With r2SCAN, we obtain for a neutral Au antisite on the Cs site (AuCs) in CsRbAuP [Amm2, no. 38] (32-atom supercell, referenced to the pure elements) a defect formation energy of 0.54 eV.

With MACE-MPA-0 (machine-learned potential), we obtain for the neutral C interstitial (C_i) in YNi4Zn8 [C2/m, no. 12] (26-atom supercell, referenced to the pure elements) a defect formation energy of 2.06 eV.

With r2SCAN+D3(BJ), we obtain for a neutral H interstitial in SrCdSbBr [R-3m] (32-atom cell, from the pure elements) a defect formation energy of 1.25 eV.

Calculations on a neutral Al vacancy (site 2 of 2) in GaAlSb2 [R3m] (32-atom cell, from the pure elements) with LDA (remark: doubtful) yield a defect formation energy of 2.30 eV.

Calculations on a neutral As-on-P antisite (next to 4 Ga) in InGaPAs [P-4m2] (32-atom cell, from the pure elements) with PBEsol yield a defect formation energy of 0.08 eV.

Calculations on a neutral Cu-site vacancy (VCu) in MgCu2SbS4 [I-42m, no. 121] (32-atom supercell, referenced to the pure elements) with LDA (remark: doubtful: it includes the strain energy of another functional's geometry) yield a defect formation energy of 0.85 eV.

With SG4, we obtain for a neutral native Ag interstitial (Ag_i) in Ag14GaSn [Amm2, no. 38] (32-atom supercell, referenced to the pure elements) (remark: doubtful: it includes the strain energy of another functional's geometry) a defect formation energy of 1.49 eV.

Calculations on a neutral As-site vacancy (VAs) in Ga3AsSb2 [Pmm2, no. 25] (24-atom supercell, referenced to the pure elements) with r2SCAN (remark: doubtful: a label or description may not fit the structure that was computed) yield a defect formation energy of 3.18 eV.

With PBEsol, we obtain for a neutral Ba-site vacancy (VBa) (site 2 of 2) in Ba4La3YTe8 [R-3m, no. 166] (32-atom supercell, referenced to the pure elements) (remark: doubtful) a defect formation energy of 2.13 eV.

With LDA, we obtain for a neutral Ni-site vacancy (VNi) (15-fold site) in dinickel boride (Ni2B) [Pnma, no. 62] (nickel-rich, 24 atoms/cell) (remark: doubtful: it includes the strain energy of another functional's geometry) a defect formation energy of 2.03 eV.

With PET-MAD-S 1.6 (machine-learned potential), we obtain for a neutral Se-site vacancy (VSe) (next to 2 Hg and 2 Zn) in HgZn5Se3Te3 [Cm, no. 8] (36-atom supercell, referenced to the pure elements) a defect formation energy of 2.03 eV.

With r2SCAN, we obtain for a neutral V-on-Ti antisite (site 4 of 4) in ZrTi4VN6 [P1] (36-atom cell, from the pure elements) a defect formation energy of 1.41 eV.

Calculations on a neutral Mg-site vacancy (VMg) (site 2 of 2) in ordered Mg0.4Cd0.2Zn0.4Se [P1, no. 1] (30-atom supercell, referenced to the pure elements) with r2SCAN (remark: doubtful) yield a defect formation energy of 5.46 eV.

Calculations on a neutral W antisite on the Mo site (WMo) (site 1 of 3) in NbWMo6 [P4/mmm, no. 123] (32-atom supercell, referenced to the pure elements) with PBEsol yield a defect formation energy of -0.04 eV.

Calculations on a neutral Al-site vacancy (VAl) (site 5 of 6) in Ru4IrNiAl6 [P4mm, no. 99] (48-atom supercell, referenced to the pure elements) with PET-OMAD-S (machine-learned potential) yield a defect formation energy of 4.62 eV.

With r2SCAN, we obtain for a neutral Zn vacancy (next to 4 Nb and 8 Zn) in ZrNbZn6 [P4/mmm] (32-atom cell, from the pure elements) a defect formation energy of 2.38 eV.

With optB86b-vdW, we obtain for a neutral Hf-site vacancy (VHf) in ordered Hf0.5Zr0.5O2 [I41md, no. 109] (24-atom supercell, referenced to the pure elements) (remark: doubtful: it includes the strain energy of another functional's geometry) a defect formation energy of 17.26 eV.

Calculations on a neutral Te antisite on the Se site (TeSe) (site 2 of 3) in ordered HfS0.75Se0.75Te0.5 [P1, no. 1] (24-atom supercell, referenced to the pure elements) with rev-vdW-DF2 (remark: doubtful: it includes the strain energy of another functional's geometry) yield a defect formation energy of 0.90 eV.

Calculations on a neutral Ga-site vacancy (VGa) (9-fold site) in YPd6Ga4 [P-6m2, no. 187] (33-atom supercell, referenced to the pure elements) with r2SCAN+SOC (remark: doubtful: it includes the strain energy of another functional's geometry) yield a defect formation energy of 2.14 eV.

Calculations on a neutral P-on-Al antisite in NiAs-type AlP [P63/mmc] (72-atom cell, P-rich) with WC (remark: doubtful: it includes the strain energy of another functional's geometry) yield a defect formation energy of 0.49 eV.

Calculations on a neutral Mo vacancy in Ti2MoAl5 [P4/mmm] (32-atom cell, from the pure elements) with PBEsol yield a defect formation energy of 0.70 eV.

Calculations on a neutral Co-site vacancy (VCo) (6-fold site) in FeCo2 [R3m, no. 160] (iron-rich, 24 atoms/cell) with LDA (remark: doubtful: it includes the strain energy of another functional's geometry) yield a defect formation energy of 1.45 eV.

With PBEsol, we obtain for the neutral O interstitial (O_i) in Ca4MgSe5 [R-3m, no. 166] (30-atom supercell, referenced to the pure elements) a defect formation energy of -1.26 eV.

With r2SCAN, we obtain for a neutral Co vacancy (next to 4 Ga and 4 Mn) in MnCo3Ga2 [P-3m1] (36-atom cell, from the pure elements) (remark: doubtful) a defect formation energy of 1.07 eV.

Calculations on a neutral Sb-site vacancy (VSb) (site 6 of 7) in ordered In0.875Ga0.125As0.125Sb0.875 [Cm, no. 8] (48-atom supercell, referenced to the pure elements) with r2SCAN (remark: doubtful) yield a defect formation energy of 2.94 eV.

Calculations on a neutral P antisite on the As site (PAs) (site 1 of 4) in Ga7P3As4 [Imm2, no. 44] (28-atom supercell, referenced to the pure elements) with TM (remark: doubtful: it includes the strain energy of another functional's geometry) yield a defect formation energy of -0.10 eV.

With r2SCAN+rVV10, we obtain for a neutral Bi-site vacancy (VBi) in LaAuBi [P63/mmc, no. 194] (36-atom supercell, referenced to the pure elements) (remark: doubtful: it includes the strain energy of another functional's geometry) a defect formation energy of 2.94 eV.

With LDA, we obtain for a neutral native Pb interstitial (Pb_i) in PbHgZn2Te4 [Pmm2, no. 25] (32-atom supercell, referenced to the pure elements) (remark: doubtful: it includes the strain energy of another functional's geometry) a defect formation energy of 1.15 eV.

Calculations on a neutral N vacancy (site 4 of 5) in Ga4Al2N5P [Cm] (36-atom cell, from the pure elements) with PET-OMat-S (machine-learned potential) yield a defect formation energy of 3.08 eV.

Calculations on a neutral Ge antisite on the Ca site (GeCa) in Ca2Cu4ZnGe3 [P-4m2, no. 115] (30-atom supercell, referenced to the pure elements) with HSE06 (remark: doubtful: it includes the strain energy of another functional's geometry) yield a defect formation energy of 3.09 eV.

With r2SCAN+D3(BJ)-ATM, we obtain for a neutral Si antisite on the Rh site (SiRh) in LaRhSiN [P4/nmm, no. 129] (32-atom supercell, referenced to the pure elements) a defect formation energy of 2.14 eV.

With HSE06, we obtain for a neutral Ti antisite on the Pd site (TiPd) (12-fold site) in TiPd5Si [P4/mmm, no. 123] (28-atom supercell, referenced to the pure elements) (remark: doubtful: it includes the strain energy of another functional's geometry) a defect formation energy of 1.46 eV.